gas-phase dissociative electron attachment e⁻ + SiH3(iPr) → SiH2(iPr)⁻ + H | PBE0-D3(BJ)//ωB97X-D3(BJ) (remark: not checked against measurements) | reaction threshold energy from thermochemistry at 0 K 2.58 eV